DFT results

formula & system & functional & remark & result \\
\hline
gaseous SiCl & - & PBE0-D3(BJ) & - & total dipole moment 0.78 D; highest occupied molecular orbital (HOMO) energy -5.21 eV; calculated HOMO–LUMO gap 2.14 eV; ZPVE 3.2 kJ/mol; standard-state entropy at 298 K 238 J/(mol K); strongest infrared absorption peak, harmonic wavenumber 528 1/cm \\
surface reaction H2* + F* → HF* + H* on the Mo(321) surface & - & RPBE//rev-vdW-DF2 & not checked against measurements & reaction energy E_rxn, non-interacting separate adsorbates 0.99 eV \\
unsupported 6-cation-layer (100) slab cleaved from ferroelectric o-ZrO2 (Pca21) & polar c axis, coverage of 2 NH3 per 26 Å² on each face & r2SCAN+rVV10 & not checked against measurements & surface stress fxx (x along the 5.06 Å cell edge, tensile > 0) -0.21 N/m; surface stress ⊥ 5.06 Å cell edge (+ tensile, − compressive) -1.31 N/m; absolute shear surface stress along the 5.06 Å lattice vector 2.59 N/m \\
cubic CaF2 & silicon dopant on a fluorine site, Δμi = 0 for all elements, relative to the elemental phases & hybrid DFT (HSE06) & not checked against measurements & formation energy (EF = Eg/2) 8.55 eV; equilibrium charge state for a mid-gap Fermi level 3 e; E_form at the VBM (q = +3) -5.62 eV; E_form at the VBM (q = +2) -0.18 eV; E_form at the VBM (q = +1) 5.64 eV; E_form at the VBM (q = 0) 12.51 eV \\
surface reaction RuHF4* + H* → RuF4* + H2* on the Al-terminated RuAl(100) surface & - & r2SCAN+rVV10//rev-vdW-DF2 & this method puts whole depositions too far uphill & reaction energy E_rxn, non-interacting separate adsorbates 0.00 eV \\
dissociative electron capture by gaseous SiHBrI to give SiHI + Br⁻ & - & ωB97M-V//ωB97X-D3(BJ) & not checked against measurements & thermochemical threshold at 0 K -0.76 eV \\
gaseous Pt(PF3)4 & at 10 Pa with 100 Pa N2 as the bath gas & unimolecular rate theory on ωB97M(2)//PBE0-D3(BJ) & the same calculation in ωB97M-V missed its lab check on main-group rates & lg(k_upper / s⁻¹) at 100 °C, one-step unimolecular decomposition, sum over channels 4.2; lg(k_upper / s⁻¹) at 200 °C, one-step unimolecular decomposition, sum over channels 6.1; lg(k_upper / s⁻¹) at 300 °C, one-step unimolecular decomposition, sum over channels 6.6; lg(k_upper / s⁻¹) at 400 °C, one-step unimolecular decomposition, sum over channels 6.7 \\
wurtzite GaN with compensating vacancies on 2.08% of the cation sites and compensating vacancies on 2.08% of the N sites & stress-free, Ga47N47 cell, single domain & DFT-PBEsol & not checked against measurements; the gap is narrow, which makes responses unsure & piezoelectric tensor component e33 0.71 C m⁻²; piezoelectric tensor component e31 -0.48 C m⁻²; piezoelectric tensor component e15 -0.30 C m⁻²; piezoelectric stress constant e31,f of a clamped thin film -0.66 C m⁻² \\